- one V atom on suspended single-layer 1H-TaS2 with two vertically aligned S vacancies, one per face, adatom binding site, substrate supercell of 46 atoms: rev-vdW-DF2 vacuum level on the atom's side minus Fermi level 5.53 eV
- InGaZnO4 [P2/m], Rh on Ga's site, with its cations ordered, in its lowest form at each charge: DD-r2SCAN (remark: the supercell may bias an open shell's anisotropy; not checked against measurements) ∂E^f/∂ε_biax, (001) plane, tensile ε > 0, q = +1, EF = VBM -2 meV/%, dE_f/dε (uniaxial stress ∥ [100], tensile ε > 0, q = +1, EF = E_VBM) 27 meV/%
- beta-silicon carbide, point defect Ta_C, defect charge +3, off-center Ta resembling an interstitial next to a vacancy, scattering by free carriers excluded, 1e20 defects per cm³: HSE06 (partly with r2SCAN force constants) + T-matrix and Boltzmann transport (remark: the same calculation in r2SCAN missed its lab check on dopants that give free carriers; the defect's scattering is probably a little low; may not be converged in the phonon mesh) phonon thermal conductivity at 200 K 141 W/m-K, phonon thermal conductivity at 400 K 100 W/m-K, phonon thermal conductivity at 600 K 80.7 W/m-K
- rutile TiO2–SnO2 with (110) superlattice ordering, repeated bilayers of 1 and 3 cation planes, free of stress, Pm symmetry, axes follow the ideal rutile cell, labeled so that a ≤ b: PBEsol on r2SCAN+rVV10 geometries (remark: not checked against measurements) site-averaged aa component of the Ti Born effective charge tensor 4.67 e, average Z*bb(Ti) 4.67 e, average dynamical effective charge of titanium in the c direction 6.85 e, site-averaged aa component of the Sn Born effective charge tensor 4.34 e, average Z*bb(Sn) 4.34 e, average dynamical effective charge of tin in the c direction 4.47 e
- AuTl2 [I4/mcm], crystal structure from r2SCAN: r2SCAN + SOC + Boltzmann transport with a constant mean free path (remark: the same calculation in r2SCAN missed its lab check) Hall carrier concentration nH at 295 K (from the magnitude of the mean RH) 3.27 ×10²² cm⁻³, Hall mobility at 295 K normalized to a 1 nm mean free path 1.09 cm2/V·s
- clean TiN(100) surface, Mo atom (bonded to 5 Cl, and to N of the surface) of intact adsorbed MoCl5, adsorbed at an areal density of 0.86/nm²: RPBE ΔSCF on r2SCAN+rVV10 geometries (remark: its lab check passed, but had no case like this; may be in another magnetic state; its calibration, in a metal, may not carry over; less sure for a transition metal in a compound) molybdenum 3d5/2 electron binding energy below the Fermi level after calibration against a single experimental peak 228.27 eV
- reaction AlCpI* → AlI* + (Cp)* on Al/Sc-terminated Al3Sc(111): RPBE//rev-vdW-DF2 (remark: this method puts whole depositions too far uphill) ΔE_rxn (species adsorbed separately) -0.55 eV
- polar orthorhombic zirconia, point defect Au_i: hybrid DFT (HSE06) (remark: the guest may have taken a host atom's site; this charge state isn't settled) nearest-neighbor Au-O distance (charge state -2) 2.45 Å